DFT results

| Crystal | Symmetry | Theory | Remark | Total magnetic moment per atom [μ_B/atom] | experimental value |
|---|---|---|---|---|---|
| nickel cobalt oxide (NiCoO3) | R-3 | r2SCAN | - | 0.2 | - |
| Cu16Cd7SnSi8Se24S8 | Cm | r²SCANh | - | 0.0 | - |
| ErSbO4 | P-1 | r2SCAN | 4f moments left out | 0.0 | - |
| ZrPtCu4 | F-43m | r²SCAN+rVV10 | - | 0.0 | - |
| yttrium copper nickel oxide (Y7Cu16NiO32) | P1 | r²SCAN+U | the magnetic order is undecided | 0.0 | - |
| calcium cobalt ruthenium boride (Ca2CoRu3B4) | P-4m2 | r2SCAN | - | 0.0 | - |
| zirconium tin antimonide (Zr3Sn4Sb2) | C2 | r2SCAN | - | 0.0 | - |
| Ba-Rh-Zn compound Ba3Rh4Zn4 | I-43m | r2SCAN | - | 0.0 | - |
| Pu-Ag compound PuAg2 | P6/mmm | r2SCAN | - | 0.0 | - |
| niobium telluride (NbTe3) | Cmcm | r²SCAN+rVV10 | - | 0.0 | - |
| B27 iron monoboride | - | r2SCAN | - | 0.0 | saturation moment per atom 0.56 μB (extrapolated to 0 K) |
| SrZrO3 (strontium zirconate) | Pnma | PBEsol | - | 0.0 | - |
| BaAlSiH | P3m1 | r2SCAN | - | 0.0 | - |
| cubic potassium niobate | - | r²SCANh | - | 0.0 | - |
| CrTeSe4 | P2/c | r²SCAN+rVV10 | the magnetic order is undecided | 0.0 | - |
| copper scandium oxide (Cu3ScO6) | C2/m | r2SCAN | - | 0.0 | - |
| ordered CdTe0.875S0.125 | F-43m | r2SCAN | - | 0.0 | - |
| Sr-Al compound SrAl5 | P6/mmm | r²SCAN+rVV10 | - | 0.0 | - |
| Ag6SiO4(SeO4) | I41/amd | r2SCAN | - | 0.0 | - |
| TbPo | Fm-3m | r²SCAN+rVV10 | 4f moments left out | 0.0 | - |
| Zr3TaFe8 | R3m | r2SCAN | - | 1.2 | - |
| PrGaO3 (praseodymium gallate) | Pnma | HSE06 | 4f moments left out | 0.0 | - |
| CsSCN (cesium thiocyanate) | Pnma | r²SCAN+rVV10 | - | 0.0 | - |
| Ti-Nb-Mo compound Ti3Nb2Mo | P21/m | r2SCAN | - | 0.0 | - |